{"compound": "low-k organosilicate glass (SiCOH) with a 2:3 CH3:Si ratio (Si27C18O45H54 supercell)", "system": "reaction Si-O + HCl → Si-Cl + H-O of one molecule with one Si-O bond, at one Si–O–Si linkage of 127°, 1.65 Å breaking bond selected for a low-energy saddle point, target Si bonded to 3 O and 1 C, leaving O to 2 Si", "method": "r²SCAN on r²SCAN+rVV10 geometries", "remark": "not checked against measurements; the glass is a bond-switching model", "pre-reaction complex (PRC) formation energy from the free gas molecule and the empty glass host [eV]": 0.01}